DFT results

HSE06 run on AlAu6GaSr4 (No. 42) (remark: doubtful: the cell and its end members may not have kept one structure) finished: energy of mixing from Sr2Au3Ga and Sr2Au3Al in the Pmm2 structure = -0.479 meV/atom